First-principles data

K₃TaO₈ in I4̄2m, biaxial ε∥ = +1.5%, (001) plane by DFT (LDA) -> reciprocal of the direction-averaged inverse hole effective mass 3.688 m_e
CdV2O6 in C2/m by BLYP (remark: doubtful) -> reciprocal of the direction-averaged inverse hole effective mass 2.584 m_e
Ba₂SnTiO₆ in Fm3̄m by DFT-PBE -> mass per unit volume 6.477 g/cc, mean nearest-neighbor separation 2.187 angstrom, unit cell dimension a 8.198 angstrom, ⟨d⟩ from the Sn site to its 6 NNs 2.103 angstrom
Cs2Tl2MnO4 in P21/m by PBE+U -> volume per atom 23.6 Å³ per atom
TlAlSSe in P4/mmm by DFT-PBE -> θD from elastic constants 187.0 K
SnGeSi2O8 in Pmmm, +2.4% uniaxial strain along [010] by rigid-ion Morse (force field) -> volume per atom 9.7 Å³ per atom
VPtTe4 in P2/m, at 6 GPa by DFT-PBE -> magnetization M 0.27 Bohr magnetons per atom
Rb3VTi7O17 in Cm by DFT-r2SCAN -> magnetization M 0.07 Bohr magnetons per atom
GaAl₃N₄ in Pm, [100], [010] shear strain component = +2.4% by DFT-PBEsol -> me* 0.27 m_e
InGaS₂ in P6̄m2 by MACE-MPA-0+D3(BJ) (machine-learned potential) (remark: without LO-TO splitting) -> maximum zone-center phonon frequency (no LO-TO splitting) 329 1/cm
MgZnS₂ in Cm, +2.4% (001) biaxial strain, out-of-plane dimension fixed by DFT-r2SCAN -> mean nearest-neighbor separation 2.398 angstrom, distance from zinc to the closest atom in its first coordination shell 2.366 angstrom, longest Zn bond length in the first coordination shell 2.396 angstrom
Ag2H2PCl in Pm by PBE+D3(BJ) -> unit cell dimension a 3.749 angstrom, lattice parameter b 4.584 angstrom, c-axis lattice parameter 6.214 angstrom, mass per unit volume 4.513 g/cc, mean nearest-neighbor separation 1.679 angstrom, angle between the a and c axes of the conventional cell 101.7 °